With r2SCAN+rVV10, we obtain for the reaction Hf(NMe2)4 → HfC8H24N4(H)* (in which the surface's O-H bond parts, with what it took from the surface in brackets; Hf(NMe2)4 = tetrakis(dimethylamido)hafnium) at a full inhibitor layer of pinacolborane (bound by HBpin + H* → BC6H12O2* + H2; 3.3 per nm²), less one molecule per cell, on amorphous HfO2 with 6.7 OH/nm² (1.19 nm² periodic slab model) (remark: one patch of a glass that a learned potential made) a Bader charge of the reacting O atom at the transition state of -1.31 e, a Bader charge of the reacting H atom at the transition state of 0.58 e and a Bader charge of the reacting N atom at the transition state of -1.17 e.